amorphous GaZnO_x (Ga/Zn = 1/1), O atom (bonded to 1 Ga and 2 Zn; 3.05 Å from the defect) at interstitial H (charge -1; as H on metal; nearest metals Zn at 1.6 Å, Zn at 1.8 Å, Ga at 3.1 Å, Ga at 3.1 Å and Zn at 3.3 Å)
functional: HSE06 on r²SCAN geometries
remark: such values missed their lab check; a learned potential made the glass; usually not the lowest form at this charge
quadrupole coupling C_Q of ¹⁷O: 5.55 MHz